Calculated properties

AlN, nearest-neighbor B_Al–B_Al pair, charge -1, spin 1/2, about C1 symmetry, nucleus: Al with 4 N at 1.90 to 1.96 Å, 3.06 Å from the atom with the most spin by HSE06 (remark: this charge is never the stable one; the isotropic part lacks core polarization) -> ²⁷Al isotropic hyperfine coupling constant 30.0 MHz, ²⁷Al anisotropic hyperfine constant b (A∥ = a + 2b) 1.75 MHz